| Compound | Symmetry | Functional | Remark | Result |
|---|---|---|---|---|
| Hg3 La2 Pt3 | #38 | r²SCAN | - | formation energy per atom -0.7 eV per atom |
| Fe2 Mn1 Ni1 | #225 | GGA-PBEsol | without LO-TO splitting | highest-frequency Γ mode without LO–TO splitting 253 1/cm |